Compound; Symmetry; System; Method; Remark; Result; measured
TiCo4Cu3; I4/mmm; at 9 GPa; r²SCAN; doubtful; volume 11.2 Å^3/atom; -
lanthanum monobismuthide (LaBi); P4/mmm, #123; using the LaSb cell parameters; N12; -; "mean density of states in a window of roughly ±0.2 eV centred on EF 0.603 states/eV per atom; VRH shear modulus G 29.00 GPa; polycrystalline Young's modulus (Hill) 77.19 GPa; C11 127.5 GPa; C12 64.65 GPa; C13 45.17 GPa"; -
RhHf; P4/mmm, #123; -; GGA-PBEsol; -; "mean density of states in a window of roughly ±0.2 eV centred on EF 0.961 states/eV per atom; mean Fermi speed 5.147 10⁵ m/s; C11 177.9 GPa; C12 197.3 GPa; C13 199.3 GPa; C33 201.9 GPa"; -
Cu2SiS3; Cc, #9; using the Cu2SiSe3 cell parameters; r²SCAN; -; calculated VBM–CBM gap 1.46 eV; unstrained Cu2SiS3 (phase not stated): band gap = 2.56 eV
LaZn3O4; Pm-3n; -; HSE12s; -; mean density of states in a window of roughly ±0.4 eV centred on EF 0.156 states/eV per atom; -
AuNaSe; P6_3/mmc, #194; using the NaAuTe cell parameters; LDA; -; "C44 8.87 GPa; VRH Poisson's ratio 0.296; polycrystalline longitudinal sound velocity 2.363 km s⁻¹; transverse sound velocity vt of the polycrystalline aggregate 1.271 km s⁻¹; ΘD (elastic) 145.6 K"; -
In2Si5; R-3m, #166; -; GGA-PBEsol; -; "lattice parameter a 4.267 Å; lattice parameter c 25.32 Å; volumetric mass density 4.618 g/cm³; mean nearest-neighbor separation 2.683 Å"; -
MoLi2NaO4; I-42m, #121; -; LDA; -; "largest atomic spin magnetic moment 0.668 Bohr magnetons; mean density of states in a window of roughly ±0.4 eV centred on EF 0.404 states/eV per atom; spin polarization near EF 39.12 %"; -